Computed values

r2SCANh predicts that AlCuGeS4 (space group #74) has an electronic band gap (r2SCANh hybrid meta-GGA) of 0.98 eV.
r2SCAN+rVV10 predicts that V2TiNa2O8 (space group #12) has a net magnetization of 0.00 μB/atom.
r2SCAN+rVV10 gives Na5Mn2BiP2 (space group Cmcm) a net magnetization of 0.00 μB/atom.
r²SCAN predicts that MgPt2Ga (space group P4/mmm) has a calculated bandgap energy of 0.00 eV.
PBE predicts that AlPt2Tb (space group #62) has a ΔHf of -1.15 eV per atom.
r²SCAN gives Si2BON3 (space group #190) a calculated smallest direct gap of 5.15 eV.
r2SCAN+rVV10 gives Tl4CsBrF4 (space group #65) a ΔHf of -1.89 eV per atom.
r2SCAN+rVV10 predicts that AlKSi2S6 (space group #1) has a volumetric mass density of 2.32 g/cc, a decomposition energy (negative if stable) of -31 meV per atom and a cohesive energy of 4.37 eV per atom.
r2SCAN+U+rVV10 predicts that Mn4AsCl5 (space group #10) has a calculated smallest direct gap of 2.67 eV.
r2SCAN+rVV10 predicts that FeSBr (space group #31) has a ΔHf of -0.54 eV per atom.
r2SCAN+D4 predicts that NbZrI5 (space group #2) has a ΔHf of -0.89 eV per atom.
r²SCAN predicts that UThSb2S2 (space group #129) has a ΔHf of -1.43 eV per atom.
r²SCAN gives Ti2WAl (space group Cmcm) a net magnetization of 0.00 μB/atom.
DD-r2SCANH with spin-orbit coupling gives ZnMg2N2 (space group #15) a calculated bandgap energy of 2.56 eV.
PBE gives PbGeTeS (space group #11) a mean atomic volume of 27.8 Å3/atom.
r2SCAN+U+rVV10 predicts that MnCo2ZnO4 (space group #166) has a net magnetization of 0.00 μB/atom.
r²SCAN gives NbS2Cl2 (space group #12) a volumetric mass density of 3.29 g/cc, a decomposition energy (negative if stable) of -42 meV per atom and a cohesive energy of 4.20 eV per atom. In the lab, it shows a density of 3.45 g/cm³ (monoclinic, X-ray density).
r²SCAN predicts that BiSnAlBa (space group #139) has a calculated bandgap energy of 0.00 eV.
G₀W₀@r2SCAN predicts that NaBH4S4 (space group #7) (start: r²SCAN) has a smallest direct energy gap from single-shot GW with r²SCAN orbitals and eigenvalues of 6.32 eV and an energy of the minimum direct gap above Eg in r²SCAN-based G₀W₀ of 0.02 eV.
r²SCAN predicts that the (111) surface of La3Tl (space group Pm-3m) has a specific surface energy of 0.77 J m-2.
r²SCAN predicts that Rb2Pd3Te4 (space group R-3m) has a ΔHf of -0.72 eV per atom.
r²SCAN gives Co6TaTi (space group #38) a mean atomic volume of 12.0 Å3/atom.
a learned potential, on a structure that the potential relaxed and DFT didn't gives Cr2CsF6 (space group #4) a V_MLIP (MLIP-relaxed geometry, not DFT-relaxed) of 17.36 Å3/atom, a formation energy from a machine-learning potential on its own relaxed structure without DFT relaxation of -2.894 eV per atom and an energy relative to competing phases from a machine-learning potential, on a geometry optimized with the potential but not with DFT of 36 meV per atom.
HSE06 predicts that Cs2CaMoF6 (space group Fm-3m) has a calculated smallest direct gap of 2.33 eV.